[r2SCAN with semicore states] amorphous In-Ga-Zn oxide (In:Ga:Zn = 3:1:1), O atom (bonded to 2 In and 1 Ga at 1.85 to 2.14 Å), defect-free, quenched sample 5 (remark: such values missed their lab check; a learned potential made the glass): nuclear quadrupole coupling constant C_Q of ¹⁷O = 5.14 MHz
[HSE06-D3(BJ)//r2SCAN+rVV10] MgO bulk [Fm-3m], etch reaction MgO(s) + 2 CH3SH(g) → Mg(SCH3)2(g) + H2O(g) (remark: only r2SCAN+rVV10 has a lab check's verdict): overall ΔE per removed atom = 3.37 eV